Simulation summary

## Ga3NP2 (Imm2), (010) surface, 16.4 Å film
PBEsol+D3(BJ) results
remark: doubtful: it includes the strain energy of another functional's geometry
surface energy: 1.22 J m-2

## UWC2 (Pnma), (001) surface, 5.5 Å thick
MACE-MPA-0 (machine-learned potential) results
surface energy: 2.86 J m-2

## K2NiF4-type Ca2SiO4, (001) surface, 11.6 Å thick
HSE06 results
surface energy: 0.80 J m-2

## V8Sn (I4/mmm), (101) surface, 5.8 Å thick
HSE06 results
remark: doubtful: it includes the strain energy of another functional's geometry
surface energy: 2.35 J m-2